{"formula": "shorted metal-ferroelectric-metal structure of Pca2_1 Hf0.5Zr0.5O2(001) with W(110) as top and bottom electrodes", "case": "8 cation planes thick, ordered alloy, bcc W strained to fit the film, abrupt single-domain model, polarization counted from cubic fluorite, with Zr in place of all the outermost cations at its top interface, polarized toward the top interface", "xc": "TASK on r²SCAN+rVV10 geometries", "remark": "not checked against measurements", "n-type Schottky barrier shift at the top interface with respect to the stoichiometric case [eV]": 0.08}
{"formula": "polar o-phase (Pca21) Hf0.5Zr0.5O2 (111) layer between two grounded Rh (111) contacts", "case": "6 cation planes thick, ordered alloy, fcc Rh strained to fit the film, abrupt single-domain model, polarization counted from cubic fluorite, with 1/2 O removed and 1/2 F added for each outermost cation at its top interface, polarized toward the top interface", "xc": "PBEsol on r²SCAN+rVV10 geometries", "remark": "not checked against measurements", "n-type Schottky barrier shift at the top interface with respect to the stoichiometric case [eV]": -0.16}
{"formula": "a shorted capacitor of polar (Pca21) Hf0.5Zr0.5O2 (001) between Mo(110) electrodes", "case": "8 cation planes thick, ordered alloy, bcc Mo strained to fit the film, single domain, polarization counted from cubic fluorite, with Ge in place of all the outermost cations at its top interface, polarized away from the top interface", "xc": "LDA on r²SCAN+rVV10 geometries", "remark": "not checked against measurements; an interface reacted; the film became distorted at an interface", "n-type Schottky barrier shift at the top interface with respect to the stoichiometric case [eV]": 1.09}
{"formula": "short-circuited Mo(110)/wurtzite Al0.67Sc0.33N(0001)/Mo(110) capacitor", "case": "8 cation planes thick, ordered alloy with zigzag chains of the rarer cation, bcc Mo strained to fit the film, single domain, with 1/3 F added for each outermost cation at its top interface, polarized toward the top interface", "xc": "RPBE on r²SCAN+rVV10 geometries", "remark": "not checked against measurements", "n-type Schottky barrier shift at the top interface with respect to the stoichiometric case [eV]": -0.05}